Simulation summary

According to DFT-r2SCAN, an O atom (bonded to 1 In and 2 Ga; 3.03 Å from the defect) at an O vacancy holding two H (charge 0; as two H on metals; the missing O was bonded to 2 In, 1 Ga and 1 Zn; nearest metals Zn at 1.7 Å, Ga at 2.0 Å, In at 2.8 Å, In at 2.8 Å and In at 3.2 Å) in amorphous phase of In-Ga-Zn-O with 3:2:1 cation stoichiometry (remark: not checked against measurements; a learned potential made the glass; includes a lasting rearrangement of the glass; with the core hole its sign may differ) has an O 1s XPS binding energy shift (initial-state approximation) referenced to the mean of all O sites in the defect-free film of 0.21 eV and a ΔE_B(O 1s, initial state) with respect to the same site in the defect-free cell of 0.13 eV.
At the rev-vdW-DF2 level, the reaction AlH3(N(CH3)3)* → AlH2(N(CH3)3)* + H* on Al/Rh-terminated RhAl(110) precovered with 11.9 F per nm² (slab area 1.01 × 10⁻¹⁴ cm² per cell) (remark: this method missed its lab check on clean surfaces' barriers; the layer has a lower arrangement that the search missed; the saddle has no imaginary mode on a rigid slab; the surface itself rearranges; counts from the reactant's rearranged layer; may include a further rebuilding of the surface; the saddle is mainly another motion than the bond's breaking; the clean surface's value is doubtful) shows a change in transition-state energy from the clean surface, with both energies relative to the gas of -0.91 eV.
According to rev-vdW-DF2, cyclo[C(CH3)CH(O)CHCCH]* → cyclo[C(CH3)CCCHCH(O)]* + H* on Ir(100) has a d_TS(C-H), breaking bond of 1.57 angstrom, a ν‡ (magnitude of the imaginary frequency, fixed slab) of 865 1/cm, a net Bader charge of the adsorbate at the transition state of -0.83 e and a ΔE_ZPE‡ for the forward reaction of -0.13 eV.
According to DFT-r2SCAN, an In atom (bonded to 5 O; 3.84 Å from the defect) at an O vacancy with one H 2.3 Å away (charge -1; as H on metal; the missing O was bonded to 1 In and 2 Ga; the metals nearest to the vacant site are Ga at 1.5 Å, Zn at 1.6 Å, Zn at 2.3 Å, Ga at 2.5 Å and Ga at 3.0 Å) in InGaZnO4 in the amorphous state (remark: not checked against measurements; a learned potential made the glass; metals trap two of the electrons, and in HSE06 such forms are almost never as stable as charge +1; without the cell's charged background, about 0.2 eV higher per unit of positive charge; with the core hole its sign may differ) has an In 1s XPS binding energy shift (initial-state approximation) referenced to the mean of all In sites in the defect-free film of 0.40 eV and a ΔE_B(In 1s, initial state) with respect to the same site in the defect-free cell of -0.11 eV.
According to LC-ωPBE-D3(BJ)/SMD//B3LYP-D4, acid hydrolysis of the Si-C bond of SiF3-CH2F by H3O⁺ in water (cluster model of an as-deposited or plasma-treated low-k film) (associative attack at 1 molar etchant, with 3 more water molecules included explicitly) (remark: this method missed its lab check; probably too high, as the hydronium must stay beside the bond) has a ΔG‡(25 °C, largest rise from reactants or any earlier minimum) of 169.4 kJ/mol and a log10 of the Eyring rate constant per bond (s⁻¹) at 25 °C and 1 M etchant of -16.9.
According to ωB97M-V/C-PCM//B3LYP-D4 with no outer waters, the reaction [TiO(H2O)5]²⁺ + C2H6O2 ⇌ [TiO(C2H6O2)(H2O)3]²⁺ + 2 H2O in aqueous solution (ligand, in any protonation state: ethylene glycol) (remark: not checked against measurements, and ωB97M-V/SMD's mean absolute error on binding constants is 9.3 log units) has a log10 equilibrium constant (25 °C) of 1.8.
At the r²SCAN+rVV10 level, the band of the C-C stretch of CH3 bonded to C (mixed with the rock of CH3 bonded to C; the higher in wavenumber of 2 such; one mode per cell) at the reacting site after the step Si-H* + Hf(NEtMe)4 → Si-NEtMe* + HfH(NEtMe)3 on Si(100)-(2×1)-H phase with all dimers doubly occupied as H–Si–Si–H (computational cell 1.2 nm² in area) (remark: the product may have lower forms) shows a bond length averaged over the stretching bonds of 1.521 angstrom, a longitudinal interatomic force constant (Cartesian IFC) of the bond of 18.2 eV/Å² and a portion of the band attributable to the stated motion of 40 %.
According to binary-encounter-Bethe (BEB) theory on G0W0 levels//ωB97X-D3(BJ), gaseous CoF (name: cobalt monofluoride) (remark: not checked against measurements; a ground state's spin is unsure; spin-contaminated) has a peak electron-impact TICS of 5.67 Å² and an electron energy E_max at peak ionization cross section of 113 eV.
According to harmonic transition-state theory on rev-vdW-DF2, the reaction RuCp2* → Ru(Cp)* + (Cp)* on Ru(10-15) precovered with 1.8 (Cp) per nm² (1.69 nm² cell) (remark: this method missed its lab check on clean surfaces' barriers; an adsorbate's ring lies on the surface, and has nearly left its metal; may be too fast, as any rise to the separated fragments isn't counted) has a log10 of the forward rate constant in s⁻¹ at 200 °C of 10.8, a log10 of the forward rate constant in s⁻¹ at 300 °C of 11.3 and a log10 of the forward rate constant in s⁻¹ at 400 °C of 11.6.
According to HSE06 on r²SCAN+rVV10 geometries, 180° domain wall on (010) in ferroelectric orthorhombic Pca2_1 Hf0.5Zr0.5O2 with Lu substituted for Hf at the wall (tetragonal distortion in antiphase across a Pbca-like boundary, polar layers not offset, cation planes alternating along the c axis, net charge -1, defect at nonpolar parent coordinates (0, 0, 0), 53 Å² of boundary per defect) (remark: not checked against measurements; uncorrected for its images' field, which can attract the wall) has a trapping energy of the defect at the domain wall, positive if attractive of 0.041 eV and an absolute difference in defect energy between the two domains of 0.000 eV.
At the optB88-vdW//rev-vdW-DF2 level, the reaction Si2Cl6* → 2 SiCl3* on Ni/Si-terminated NiSi(111) precovered with 1.9 dmap per nm² (1.54 nm² cell, dmap: 1-dimethylamino-2-propoxide) (remark: the same calculation in rev-vdW-DF2 missed its lab check on clean surfaces' barriers; the layer has a lower arrangement that the search missed; only an estimate, as no saddle converged) shows a barrier height from the adsorbed reactant to the transition state of 1.21 eV and an E_TS relative to the gas-phase reactant of 0.41 eV.
At the PBEsol on HSE06 geometries level, a Ca-on-Hf substitution paired with a C-on-O substitution in baddeleyite-type HfO2 (charge 0, spin 1, on the O site with 3 Hf at a mean 2.08 Å, about C1 symmetry, nucleus: O with 3 Hf at 2.13 to 2.19 Å and 1 Ca at 2.36 Å, 2.79 Å from the atom with the most spin) shows an isotropic hyperfine parameter a for ¹⁷O of -6.08 MHz, a ¹⁷O dipolar hyperfine coupling T (A∥ = a_iso + 2T) of -2.03 MHz, a ¹⁷O quadrupole coupling constant of 1.19 MHz and a net spin within the atom's Voronoi cell of 0.037 electrons.
According to HSE06 on r²SCAN geometries, a Ga atom (bonded to 4 O; 2.83 Å from the defect) at an O vacancy (charge +2; the missing O was bonded to 2 In and 1 Ga; nearest metals In at 1.7 Å, Ga at 2.1 Å, In at 2.5 Å, Ga at 2.8 Å and Zn at 3.0 Å) in amorphous phase of In-Ga-Zn-O with 2:3:1 cation stoichiometry (remark: such values missed their lab check; a learned potential made the glass; includes a lasting rearrangement of the glass) has a ⁷¹Ga quadrupolar coupling constant C_Q of 6.2 MHz.
At the HSE06 on r²SCAN geometries level, an O atom (bonded to 1 In and 3 Ga; to 1 In and 2 Ga without the defect; 3.44 Å from the defect) at an O vacancy (charge 0; the missing O was bonded to 2 Ga; nearest metals Ga at 1.7 Å, Ga at 1.7 Å, Zn at 2.7 Å, Ga at 2.9 Å and Zn at 3.1 Å) in amorphous phase of In-Ga-Zn-O with 1:4:1 cation stoichiometry (remark: such values missed their lab check; a learned potential made the glass) shows an electric quadrupole coupling constant C_Q of the O-17 nucleus of 2.33 MHz.
According to LAK + Landauer transport, hydrogen at a Σ3 (112)[1-10] symmetrical tilt grain boundary in face-centered cubic aluminum (interstitial, 5.12 solute atoms/nm²) (remark: the same calculation in r2SCAN missed its lab check on pure metals' clean boundaries; the solute changed the boundary's structure; may not be converged) has an added area-specific resistance vs. the undoped boundary of 0.104 fΩ m², a Sharvin-corrected specific resistance of 0.454 fΩ m², an average electron reflection coefficient of 38.6 % and a Landauer conductance per unit area of 0.8504 ×10¹⁵ S/m².
According to DFT-r2SCAN, a Cr-on-Al substitution in zinc-blende AlP (F-43m) (q = +1, spin state 2S = 2) has a Cr self-force constant (same in all directions) of 13.1 eV/Å².
At the DD-PBE0 level, H_O (one H on an O site) in amorphous In-Ga-Sn oxide with In:Ga:Sn = 1:1:1 (averaged over sites, Fermi level at E_C, chemical potentials from ½O2 and ½H2) (remark: a learned potential made the glass; not checked against measurements; some of its traps are shallow in r2SCAN, and may ionise in a larger cell; at some sites another trap is over 1 eV lower) shows an E_form, charge state -1 of 4.44 eV.
At the HISS level, a Ga vacancy with added H near the interface of Al2O3 on As-terminated In0.5Ga0.5As(001) (5.4 Å into the In0.5Ga0.5As from interface 1, the upper As-terminated (001) face of In0.5Ga0.5As against Al2O3) (remark: one site in one model; the defect moves or rebonds away from this site; includes a wider rearrangement of the stack; not checked against measurements) shows an energy released on binding a free H atom, with the defect in charge state +2 both before and after of 2.55 eV, an energy released on binding a free H atom, with the defect in charge state +1 both before and after of 2.00 eV, an energy released on binding a free H atom, with the defect in charge state 0 both before and after of 2.79 eV and an E_bind(H) (relative to the isolated atom, ε_F at the VBM of In0.5Ga0.5As, positive if exothermic) of 2.25 eV.
At the rev-vdW-DF2 level, the reaction Ru(C6H6)(chd)* → Ru(C6H6)* + chd* on Al-terminated RuAl(100) precovered with 1.2 chd per nm² (1.61 nm² cell, chd: 1,3-cyclohexadiene) (remark: this method missed its lab check on clean surfaces' barriers; no saddle, and the path may rise further) shows a peak energy of the proposed reaction pathway with respect to the adsorbed reactant of 3.26 eV and an E_max(proposed path) − E(gas-phase reactant) of 2.47 eV.
According to HSE06 on r²SCAN+rVV10 geometries, parallel bilayer GaSe with AbbA BccB stacking (layers pressed together at 4 GPa, registry given from bottom to top, anions as capital letters) (remark: not checked against measurements) has a difference in mean electrostatic potential at the atomic sites (upper layer minus lower) of -40.5 mV.
At the r²SCAN-D4//ωB97X-D3(BJ) level, the gas-phase dissociation WCl4(OiPr)2 → WCl3(OiPr)2 + Cl (remark: not checked against measurements) shows a BDE at 0 K of 2.93 eV.
At the DFT-PBEsol level, gallium-doped zinc blende ZnO, 8.33% of cation sites, with vacancy compensation on 4.17% of cation sites (relaxed lattice parameters and positions (zero stress), one Zn42Ga4O48 SQS, no configurational averaging) shows a cell length a of 4.545 angstrom.
At the rev-vdW-DF2 level, H2* + I* → HI* + H* on the silicon-terminated (110) surface of Mo5Si3 (remark: this method missed its lab check) shows an E_TS − E_IS, with the reactants adsorbed separately as the initial state of 1.40 eV.
At the DFT-r2SCAN level, a Zr monovacancy paired with a W-on-Hf substitution in ordered Hf0.5Zr0.5O2 (Pc) (polar o-phase, (001) planes stacked Hf/Zr/Hf/Zr, q = 0) shows a Bader atomic charge at a single O site (distance to defect centre: 1.1 Å) of -0.99 e, a Bader atomic charge at a single O site (distance to defect centre: 2.0 Å) of -1.24 e, a Bader atomic charge at a single O site (distance to defect centre: 2.2 Å) of -0.62 e, a q_Bader(O) averaged over 2 atoms 2.7 Å from the defect center of -1.27 e, a Bader charge of one O atom 2.8 Å from the defect center (lower value of the 2 types at that distance) of -1.27 e and a Bader charge of one O atom 2.8 Å from the defect center (higher value of the 2 types at that distance) of -0.77 e.
According to DFT-r2SCAN, Ga on Zr's site next to Ge on Zr's site in monoclinic ZrO2 (P21/c) (charge -3) (remark: such values missed their lab check) has an O 1s BE(defective) − BE(pristine), initial state only, single atom, higher-valued of 2 kinds of site at 3.1 Å from the defect centre of -0.52 eV, an O 1s E_B(defective) − E_B(pristine) in the initial-state picture for an atom 3.3 Å from the defect centre of -0.94 eV, an O 1s E_B(defective) − E_B(pristine) in the initial-state picture for an atom 3.4 Å from the defect centre of -1.14 eV, an O 1s E_B(defective) − E_B(pristine) in the initial-state picture for an atom 3.8 Å from the defect centre of -0.47 eV, an O 1s binding energy shift from the defect-free crystal in the initial-state approximation, for one atom 3.9 Å from the defect centre (lower value of 2 site types at this distance) of -0.63 eV and an O 1s BE(defective) − BE(pristine), initial state only, single atom, higher-valued of 2 kinds of site at 3.9 Å from the defect centre of -0.43 eV.
According to DFT-r2SCAN, an O interstitial defect paired with a substitutional N dopant in Ge (at the measured lattice, charge 0, C1 symmetry, local vibrational mode: the 3rd highest of 4) (remark: the cell may be too small) has a mode kinetic energy fraction on the defect N of 0.90, a mode KE fraction on one Ge (1.76 Å from defect O) of 0.05, a mode KE fraction on one Ge (1.99 Å from defect N) of 0.02, a mode KE fraction on one Ge (1.93 Å from defect N) of 0.02 and an angle of the mode eigenvector to a ⟨110⟩ axis at the defect's nitrogen atom of 25 °.
At the ωB97M-V//ωB97X-D3(BJ) level, the gas-phase dissociative electron attachment e⁻ + VH(vinyl)3 → V(vinyl)3⁻ (rearranged) + H (remark: not checked against measurements; unsure, as CCSD(T) disagrees) shows a minimum energy thermochemically required for the reaction at 0 K of 0.64 eV.
According to transition-state theory on r²SCAN+rVV10, the reaction O-SiH2(NEt2)* + NH3 → O-SiH(NH2)(NEt2)* + H2 (co-reactant's ligand exchange; following O-H* + SiH2(NEt2)2 → O-SiH2(NEt2)* + HNEt2; the grafted Si is bonded to one O of the surface) on hydroxylated α-cristobalite SiO2(101) (single silanols, 4.9 OH/nm²) (simulation box cross-sectional area: 1.63 nm2) (remark: this method missed its lab check on barriers; a higher saddle may lie on the way) has a log10 of the reaction rate per free site (s⁻¹) from the gas phase at 1 Torr and 100 °C of -7.3, a log10 of the reaction rate per free site (s⁻¹) from the gas phase at 1 Torr and 200 °C of -5.5, a log10 of the reaction rate per free site (s⁻¹) from the gas phase at 1 Torr and 300 °C of -4.2, a log10 of the reaction rate per free site (s⁻¹) from the gas phase at 1 Torr and 400 °C of -3.4, a log10 of the rate constant (s⁻¹) for reaction from the adsorbed state at 100 °C of -5.3 and a log10 of the rate constant (s⁻¹) for reaction from the adsorbed state at 200 °C of -1.7.
At the harmonic transition-state theory on rev-vdW-DF2 level, CC(CF3)O* dissociation into CF3CO* and C* on Rh(100) (remark: this method missed its lab check on barriers) shows a log10 of the forward rate constant in s⁻¹ at 200 °C of 5.5, a log10 of the forward rate constant in s⁻¹ at 300 °C of 6.8, a log10 of the forward rate constant in s⁻¹ at 400 °C of 7.7 and a log10 of the reverse rate constant in s⁻¹ at 300 °C, per site at unit coverages of -3.6.
At the r²SCAN-D4/SMD//B3LYP-D4 level, the H3PO4-mediated splitting of the Ga–O bond in the Ga(OH)2(H2O)-OSi(OH)3 cluster model of gallium silicate in aqueous media (3 additional explicit H₂O, etchant at 1 mol L⁻¹, path starting with binding of the new group at the metal center) (remark: this method missed its lab check; includes the metal's uptake of water; the metal may hold too few waters; forms with a further bridge, which can be much lower, were left out) shows a relative Gibbs energy of the post-reaction complex (25 °C, separated reactants as zero) of -38.2 kJ/mol.
According to optB88-vdW//rev-vdW-DF2, TiBr4 adsorbed on Al-terminated γ-TiAl(110) precovered with 8.8 CH3 per nm² (1.37 nm² cell) (remark: the same calculation in rev-vdW-DF2 missed its lab check on clean surfaces; the surface itself rearranges; the layer rearranges into a lower form than its reference; the search may have missed a lower arrangement of the layer; may include a further rebuilding of the surface; the layer is metastable; it binds differently on the clean surface) has a change in adsorption energy relative to the clean surface (positive = weaker binding) of 1.59 eV.
According to PBEsol on rescaled r²SCAN geometries, He trapped at a vacancy of Ni in AlNi3 (Pm-3m) (He surrounded by 4 Al and 8 Ni, including the cost of creating the vacancy, relative to gas-phase He and pure elemental Ni) (remark: not checked against measurements; run without spin, though r2SCAN would give the crystal moments) has an E_sol (no ZPE) of 3.66 eV and a solution energy including r2SCAN zero-point energy of 3.74 eV.